First-principles data

NiSi2 [Fm-3m], bound H–vacancy pair, with the vacancy on the Ni site,, H coordinated by 2 Si by r2SCAN => energy quantum of the softest of the three localised hydrogen vibrations with the host held fixed 58 meV, H vibrational energy ħω (middle of three modes, frozen host lattice) 111 meV, highest vibrational mode energy ħω of H (host atoms fixed) 160 meV